In3P2As (space group I4/mmm) was studied in r2SCAN, where its atomic volume equals 21.5 Å^3/atom.
Within HSE06, ordered CuIn0.5Al0.5SSe (space group P1) (under 3 GPa) is found to have an atomic volume of 20.8 Å^3/atom.
Within r2SCAN+D4, IBrCl2 (space group P-1) is found to have an atomic volume of 32.1 Å^3/atom.
Ca2AgSbS4 (space group Imma) (Imma site ordering, fraction of unlike pairs = 62%) was studied in PBEsol, where its atomic volume equals 21.3 Å^3/atom.
Within r2SCAN, Pd3Cu3Au2 (space group Cmmm) (+2% (001) biaxial strain) is found to have an atomic volume of 14.5 Å^3/atom.
Within PBEsol, Cu2MnSiS3Se (space group Cm) (under 7.5 GPa) is found to have an atomic volume of 17.2 Å^3/atom.
Within LDA, NbNi2 (space group I4/mmm) is found to have an atomic volume of 12.5 Å^3/atom.
HfReSe3Te (space group Pm) was studied in r2SCAN+rVV10, where its atomic volume equals 23.3 Å^3/atom.
Within PBEsol, CdSn4S2Te3 (space group I4/mmm) is found to have an atomic volume of 27.5 Å^3/atom.
ScMo2B6 (space group P6/mmm) was studied in r2SCAN+rVV10, where its atomic volume equals 8.9 Å^3/atom.
Within PET-MAD-S 1.6 (machine-learned potential), Pb2Cd2SnSe5 (space group P-1) (under 2 GPa) is found to have an atomic volume of 25.5 Å^3/atom.
YGeTeO6 (space group P312) was studied in r2SCAN, where its atomic volume equals 12.5 Å^3/atom.